DFT results

SevenNet-0 (machine-learned potential) predicts that Co2Ni3Pt5Cu6 (P1) (P1 order with 59% unlike pairs) has an average volume per atom of 12.8 Å3/atom.
AM05 predicts that Co2Ir3Al4 (Pmmm) (spins parallel) has an average volume per atom of 16.1 Å3/atom.
DFT-PBEsol gives PdAgCuO4 (Imma) an average volume per atom of 11.7 Å3/atom.
DFT-PBEsol predicts that O6SbYZr (No. 163) has an average volume per atom of 13.2 Å3/atom.
PET-OMat-S+D3(BJ) (machine-learned potential) predicts that C12H18As2O5 (No. 1) (pressure: 1.5 GPa) has an average volume per atom of 8.6 Å3/atom.
DFT-PBEsol gives HgMgSeTe (P-4m2) an average volume per atom of 30.6 Å3/atom.
DFT (LDA) gives CdAsI (P21/m) an average volume per atom of 30.9 Å3/atom.
DFT-PBEsol predicts that VMoNi8 (P4/m) (-1.6% uniaxial strain along [100]) has an average volume per atom of 10.9 Å3/atom.